a 6-atom Co cluster on Pt(111), lowest flat-lying form by r2SCAN+rVV10 (remark: includes a change of the slab's own moment) → minimum Co-Co interatomic distance in the cluster 2.42 Å, shortest adsorbate–Pt(surface) distance 2.44 Å, net Bader charge of the cluster 2.11 e, cluster net spin magnetic moment from Hirshfeld analysis 13.2 μB, E_adh (vs. isolated cluster at its as-adsorbed geometry, positive if bound) 14.70 eV
3-atom Co cluster on clean Si(100), p(2×2) asymmetric-dimer reconstruction, lowest-energy 3D or upright configuration by r2SCAN+rVV10 (remark: an atom lies within the surface) → minimum Co-Co interatomic distance in the cluster 2.38 Å, shortest adsorbate–Si(surface) distance 2.20 Å, cluster net spin magnetic moment from Hirshfeld analysis 2.8 μB, E_adh (vs. isolated cluster at its as-adsorbed geometry, positive if bound) 8.23 eV
cobalt cluster (n = 6) on a bare TiN(100) substrate, lowest-energy 3D or upright configuration by r2SCAN+rVV10 → minimum Co-Co interatomic distance in the cluster 2.25 Å, shortest adsorbate–N(surface) distance 1.87 Å, net Bader charge of the cluster -0.28 e, cluster net spin magnetic moment from Hirshfeld analysis 11.2 μB, E_adh (vs. isolated cluster at its as-adsorbed geometry, positive if bound) 8.22 eV